WO₃ [P2₁2₁2₁] by r2SCAN -> m_e* along a 0.41 m_0, effective mass of electrons along the crystallographic b axis 0.57 m_0, electron m* (∥ c) 15 m_0 [expt.: WO3 (P21/c): electron mass 0.9 m_e (298 K, approximate value)]
Ca₃BiP [R3̄c] by r2SCAN+rVV10 -> electron eff. mass (ab plane) 0.19 m_0, electron m* (∥ c) 0.15 m_0
K2Dy(CO3)(PO4) [P21/m] by r2SCAN -> effective electron mass at 5° to the a* axis 0.56 m_0, effective mass of electrons along the crystallographic b axis 0.62 m_0, m_e* (5° from [001]) 0.63 m_0
RbYO2 [R-3m] by r2SCAN -> electron eff. mass (ab plane) 0.58 m_0, electron m* (∥ c) 0.65 m_0
UHBr₂ [P6₃/mmc] by r2SCAN+rVV10 -> electron eff. mass (ab plane) 6.9 m_0, electron m* (∥ c) 16 m_0
Na₂CeScSe₄ [P2/m] by r2SCAN+rVV10 -> effective mass of electrons along the crystallographic b axis 0.62 m_0, effective electron mass at 9° to the a* axis 0.75 m_0, m_e* (9° from [001]) 1.3 m_0
Mg₅ZnCl₁₂ [C2/m] by r2SCAN+rVV10 -> effective mass of electrons along the crystallographic b axis 0.93 m_0, m_e* along a 0.93 m_0, conduction-band effective mass normal to the (001) plane 1.9 m_0
RaCeCuS₃ [Cmcm] by r2SCAN+rVV10 -> m_e* along a 0.43 m_0, effective mass of electrons along the crystallographic b axis 0.72 m_0, electron m* (∥ c) 1.0 m_0
Li2AcPuSe4 [P2/m] by r2SCAN+rVV10 -> effective mass of electrons along the crystallographic b axis 3.6 m_0
NpSeI [Pmmn] by r2SCAN+rVV10 -> m_e* along a 1.5 m_0, effective mass of electrons along the crystallographic b axis 2.9 m_0, electron m* (∥ c) 33 m_0
FrRh(SO₄)₂ [P1̄] by r2SCAN -> electron effective mass along an axis tilted 3 degrees from [11̄0] 2.2 m_0, electron effective mass along an axis tilted 2 degrees from [110] 8.3 m_0
Sr₂UPuO₆ [P2₁/c] by r2SCAN+U -> m_e* (3° from [001]) 2.4 m_0, effective electron mass at 3° to the a* axis 3.1 m_0, effective mass of electrons along the crystallographic b axis 4.1 m_0
Cs₃IO₅ [Cmcm] by r2SCAN -> m_e* along a 0.61 m_0, electron m* (∥ c) 0.65 m_0, effective mass of electrons along the crystallographic b axis 0.73 m_0
Rb2Ca2AsP [P4mm] by r2SCAN+rVV10 -> electron eff. mass (ab plane) 0.26 m_0, electron m* (∥ c) 0.38 m_0
Cs₆PbS₄ [P6₃mc] by r2SCAN+rVV10 -> electron eff. mass (ab plane) 10 m_0, electron m* (∥ c) 1.2 m_0
C₅H₆O₂ [P2₁2₁2₁] by r2SCAN+rVV10 -> m_e* along a 1.8 m_0, electron m* (∥ c) 2.6 m_0, effective mass of electrons along the crystallographic b axis 3.1 m_0
Cs2Ce2Se5 [Cmce] by r2SCAN+rVV10 -> electron m* (∥ c) 22 m_0, effective mass of electrons along the crystallographic b axis 22 m_0
KNiPO4 [R-3] by r2SCAN+U -> electron eff. mass (ab plane) 35 m_0
Ba₂Mg₃H₁₀ [C2/m] by r2SCAN -> effective mass of electrons along the crystallographic b axis 0.55 m_0, m_e* (9° from [001]) 0.58 m_0, effective electron mass at 9° to the a* axis 1.3 m_0
HgAs2 [P-3m1] by r2SCAN+rVV10 -> electron eff. mass (ab plane) 0.17 m_0, electron m* (∥ c) 0.30 m_0
Li₂GeVO₅ [P4/nmm] by r2SCAN+U -> electron eff. mass (ab plane) 3.5 m_0, electron m* (∥ c) 3.7 m_0
Rb2B2P2S9 [Pmn21] by r2SCAN+rVV10 -> m_e* along a 0.41 m_0, electron m* (∥ c) 3.0 m_0, effective mass of electrons along the crystallographic b axis 3.2 m_0
TlBi₂O₄Cl [P4/mmm] by r2SCAN -> electron eff. mass (ab plane) 0.27 m_0, electron m* (∥ c) 0.46 m_0
NaCdAuTe₂ [Pccm] by r2SCAN+rVV10 -> effective mass of electrons along the crystallographic b axis 0.22 m_0, electron m* (∥ c) 0.24 m_0, m_e* along a 0.87 m_0